compound  space group  case  theory  work function Φ [eV]  experiment
Ti3Al  P63/mmc  (0001) surface, 9.2 Å film  HSE06  4.30  -
VCo2Si  Fm-3m  (110) surface, 6.0 Å film  GGA-PBE  4.59  -
bcc vanadium  -  (1 1 0) surface plane, t_film = 10.6 Å  GGA-PBE  4.76  V (bcc, Im-3m): work function = 4.3 eV (photoelectric emission)
PtTe  R3̄m  (112̄0) surface plane, t_film = 7.9 Å  GGA-PBEsol  4.84  -